Computed values

| Formula | Symmetry | System | Theory | Work function [eV] |
|---|---|---|---|---|
| (111)-oriented FeMn surface | Pmmn | - | DFT-r2SCAN | 4.59 |
| (11-20)-oriented BeCo2Ge surface | P-6m2 | - | DFT-r2SCAN | 4.53 |
| (111)-oriented Fe3Si surface | Pm-3n | - | DFT-r2SCAN | 4.27 |
| (10-1)-oriented Nb5ZrC6 surface | C2/m | - | DFT-r2SCAN | 3.49 |
| (0001)-oriented SnGeTe3 surface | P-31m | - | r2SCAN+rVV10 | 4.91 |
| CrTi2N3 | Immm | (001) surface | DFT-PBEsol | 3.46 |
| (021)-oriented CoLaB4 surface | Pbam | - | DFT-r2SCAN | 3.37 |
| (0001)-oriented Ni2Sr3H9 surface | P-3m1 | - | DFT-r2SCAN | 1.49 |
| (11-20)-oriented AlCo4Fe2Ge surface | R-3m | - | DFT-r2SCAN | 4.67 |
| (010)-oriented Ru3TiO8 surface | Immm | - | DFT-r2SCAN | 5.96 |
| (110)-oriented Th4NiN4 surface | P4/nmm | spin polarisation off | DFT-r2SCAN | 2.43 |
| (001)-oriented C16TeS2 surface | P-1 | - | r2SCAN+rVV10 | 4.29 |